Simulation summary

## HgCu2Rb3F9 (C2)
r2SCAN+U results
unsigned on-site spin magnetic moment (Cu, w/ SOC): 0.79 μB

## Zn5Ca (Cmcm)
r2SCAN meta-GGA results
wavelength of the reflectance dip: 690 nm
reflectance R(λ_dip): 57 %

## CsPdS2O8 (C2/m)
r2SCAN shifted to the HSE06 gap results
static index of refraction (electronic only): 1.85
electronic dielectric constant: 3.42
589 nm refractive index: 1.97
long-wavelength birefringence: 0.164
birefringence (λ = 589 nm): 0.222
absorption threshold for vertical transitions at α = 1 μm⁻¹: 2.69 eV

## HfSi2O6 (C2/c)
r2SCAN meta-GGA results
m*_DOS (electrons): 12 mₑ
CB effective density of states at room temperature: 9.8e+20 cm^-3
energy separation to the next conduction band: 0.00 eV
hole effective mass m_h*: 3.6 mₑ
hole density-of-states effective mass: 6.9 mₑ
VB effective density of states at room temperature: 4.6e+20 cm^-3

## C30H28N2NiS4 (P-1)
r2SCAN+rVV10 results
elastic stiffness C44: 4.8 GPa
elastic stiffness C55: 2.3 GPa
elastic stiffness C66: 7.4 GPa
elastic stiffness C14: 1.5 GPa
elastic stiffness C15: 0.5 GPa
elastic stiffness C16: 3.1 GPa

## CsCuCdS2 (Cmme)
r2SCAN+rVV10 results
ΔE_hull: 2 meV atom⁻¹
E_coh: 3.36 eV/atom
crystallographic density D_x: 4.71 g/cm³

## C4H4O2 (P-1)
r2SCAN+rVV10 results
effective hole mass 6° away from the [111] direction: 1.6 mₑ
effective hole mass 22° away from the [1−1−1] direction: 7.7 mₑ

## InCa4Ge3 (Pmm2)
r2SCAN meta-GGA results
DOS at the Fermi level: 0.20 per eV per atom

## Li4GeTcO6 (C2)
r2SCAN meta-GGA results
spacing between the uppermost valence band and the next one of like spin: 0.09 eV

## NiFe3V2P6O24 (P1)
r2SCAN+U results
per-atom electron population of the occupied P(3p) states: 1.0
barycentre of the filled part of the P 3p band referenced to the valence band edge E_v: -5.67 eV
per-atom electron population of the occupied O(2p) states: 5.1
barycentre of the filled part of the O 2p band referenced to the valence band edge E_v: -3.49 eV

## OsCa2Na3O6 (C2/m)
r2SCAN meta-GGA results
net spin moment: 0.00 Bohr magnetons per atom

## CrInPbF6 (P-31c)
r2SCAN+U shifted to the HSE06 gap results
n_o(589 nm): 1.92
n (E ∥ c, λ = 589 nm): 1.86